First-principles data

* KMgAuSe2 [P2/c]: DFT (r2SCAN) (remark: without LO-TO splitting) top optical phonon 312 cm⁻¹
* titanium disulfide (TiS2) [No. 29]: DFT (PBEsol) (remark: without LO-TO splitting) top optical phonon 407 cm⁻¹